Calculated properties

Formula	Space group	Case	Functional	Result
GaTi8C4	I4/m, No. 87	(001) surface plane, outermost layer GaTi8C4, subsurface GaTi8C4	r²SCAN	surface energy 2.83 J/m²
Cu2SrGeSe4	Ama2, No. 40	Al dopant on a Ge site (AlGe)	r2SCAN with HSE06 band edges	transition level above valence band (0/-1) 0.09 eV; transition level below conduction band (0/-1) 1.61 eV